Simulation summary

According to r2SCAN, monoclinic NbTaTiN3 (space group C2, no. 5) has a lattice constant a of 5.310 Å, a length of lattice vector b of 9.345 Å, a c of 3.058 Å, a mass density of 9.732 g/cm^3 and a ⟨dNN⟩ of 2.139 Å.

According to PBEsol, monoclinic GeSi2O6 (space group C2, no. 5) ((001)-plane biaxial strain: -1.5%) has a lattice constant a of 8.530 Å, a length of lattice vector b of 4.849 Å, a c of 5.535 Å, a mass density of 3.261 g/cm^3, a ⟨dNN⟩ of 1.638 Å and a minimum first-shell distance around Si of 1.622 Å.

According to PBEsol, Y2LuScO6 (space group P-6m2) has a lattice constant a of 3.599 Å, a c of 12.38 Å, a mass density of 5.904 g/cm^3 and a ⟨dNN⟩ of 2.130 Å.

At the PBE level, rhombohedral Zn2AuPd4Ti (space group R-3m, no. 166) shows a lattice constant a of 4.418 Å, a c of 21.93 Å, a mass density of 10.77 g/cm^3 and a ⟨dNN⟩ of 2.631 Å.